Formula, Case, Method, Remark, Standard Gibbs energy change at 25 °C [kJ/mol]
"aqueous conversion of [BiBr(H2O)7]²⁺ (dodecahedral, singlet) to [BiBr(H2O)5]²⁺ (pentagonal pyramidal, singlet)", equation balanced using liquid H2O, LC-ωPBE-D3(BJ)/SMD//B3LYP-D4 with no outer waters, not checked against measurements, 3.3
"the aqueous conversion of [Hg(C2HO4)(H2O)5]⁺ (octahedral, singlet, ligand bound by 1 carboxyl O, protonated at carboxyl O) to [Hg(C2HO4)(H2O)4]⁺ (trigonal bipyramidal, singlet, ligand bound by 1 carboxyl O, protonated at carboxyl O)", "balanced by liquid water; ligand, in any protonation state: oxalate", ωB97M-V/SMD//B3LYP-D4 with no outer waters, not checked against measurements, 10.6
"the aqueous conversion of [Ce(CH3O3S)(H2O)8]²⁺ (tricapped trigonal prismatic, doublet, ligand bound by 1 sulfuryl O) to [Ce(CH3O3S)(H2O)7]²⁺ (square antiprismatic, doublet, ligand bound by 1 sulfuryl O)", "balanced by liquid water; ligand, in any protonation state: methanesulfonate", PBE0-D3(BJ)/SMD//B3LYP-D4 with no outer waters, not checked against measurements, -7.4
"aqueous conversion of [Sn(C2H3O2)2(H2O)2] (distorted seesaw, singlet, ligand bound by 2 carboxyl O) to [Sn(C2H3O2)2] (pyramidal, with the ion at the apex, singlet, ligand bound by 4 carboxyl O)", "balanced by liquid water; ligand, in any protonation state: acetate", LC-ωPBE-D3(BJ)/SMD//B3LYP-D4 with no outer waters, not checked against measurements, -17.6
"aqueous conversion of [AsO2(C2O4)(OH)]²⁻ (distorted tetrahedral, singlet, ligand bound by 1 carboxyl O) to [As(C2O4)(OH)5]²⁻ (octahedral, singlet, ligand bound by 1 carboxyl O)", "balanced by liquid water; ligand, in any protonation state: oxalate", PBE0-D3(BJ)/SMD//B3LYP-D4 with no outer waters, not checked against measurements, 25.8
"aqueous conversion of [Ce(CHO2)(H2O)7]²⁺ (dodecahedral, doublet, ligand bound by 1 carboxyl O) to [Ce(CHO2)(H2O)7]²⁺ (capped square antiprismatic, doublet, ligand bound by 2 carboxyl O)", "ligand, in any protonation state: formate", ωB97M-V/SMD//B3LYP-D4 with no outer waters, not checked against measurements, 0.2
"the aqueous conversion of [VO(C4H4O6)(OH)(H2O)2] (distorted octahedral, singlet, ligand bound by 1 alcohol O and 1 carboxyl O, protonated at alcohol O and carboxyl O) to [VO(C4H4O6)(OH)(H2O)] (octahedral, singlet, ligand bound by 1 alcohol O, 1 alcohol OH and 1 carboxyl O, protonated at carboxyl O and coordinated alcohol O)", "balanced by liquid water; ligand, in any protonation state: L-tartrate", ωB97M-V/SMD//B3LYP-D4 with no outer waters, not checked against measurements, 3.2
"aqueous conversion of [Bi(CH3N5)2(OH)2(H2O)]⁺ (roughly square pyramidal, singlet, ligand bound by 2 ring N, protonated at ring N ×2) to [Bi(CH3N5)2(OH)2]⁺ (seesaw, singlet, ligand bound by 2 ring N, protonated at ring N ×2)", "balanced by liquid water; ligand, in any protonation state: 5-aminotetrazolate", r2SCAN-D4/SMD//B3LYP-D4 with no outer waters, not checked against measurements, -5.0
"aqueous conversion of [Sr(C4H4O6)(H2O)6] (dodecahedral, singlet, ligand bound by 2 carboxyl O, protonated at alcohol O ×2) to [Sr(C4H4O6)(H2O)7] (capped square antiprismatic, singlet, ligand bound by 2 carboxyl O, protonated at alcohol O ×2)", "balanced by liquid water; ligand, in any protonation state: L-tartrate", r2SCAN-D4/SMD//B3LYP-D4 with no outer waters, not checked against measurements, 9.2
"aqueous conversion of [Co(C5H7NO4)(H2O)3] (octahedral, quartet, ligand bound by 1 amine N and 2 carboxyl O) to [Co(C5H7NO4)(H2O)5] (octahedral, quartet, ligand bound by 1 carboxyl O)", "balanced by liquid water; ligand, in any protonation state: L-glutamate", ωB97M-V/SMD//B3LYP-D4 with no outer waters, not checked against measurements, 37.6
"aqueous conversion of [WO3(C3H4O3)]²⁻ (distorted trigonal bipyramidal, singlet, ligand bound by 1 alcohol O and 1 carboxyl O) to [WO3(C3H4O3)(H2O)]²⁻ (octahedral, singlet, ligand bound by 1 alcohol O and 1 carboxyl O)", "balanced by liquid water; ligand, in any protonation state: L-lactate", ωB97M-V/SMD//B3LYP-D4 with no outer waters, not checked against measurements, 21.0
"aqueous conversion of [Hf(C6H4NO2)(OH)5]²⁻ (pentagonal bipyramidal, singlet, ligand bound by 1 carboxyl O and 1 ring N) to [Hf(C6H4NO2)(OH)5]²⁻ (octahedral, singlet, ligand bound by 1 carboxyl O)", "ligand, in any protonation state: picolinate", ωB97M-V/SMD//B3LYP-D4 with 12 explicit outer waters and a learned potential's vibrations, not checked against measurements; unsure by about 10 kJ/mol, 12.0